Calculated properties

According to r²SCAN+SOC, MoAl2 [P6/mmm] has a ΘD (elastic) of 504.0 K.

At the vdW-DF-cx level, SnAgCu2 [P-6m2, #187] shows a near-Fermi-level density of states (DOS, window half-width ≈ 0.2 eV) of 0.428 states/eV per atom and a Fermi-surface average of vF of 8.918 10⁵ m/s.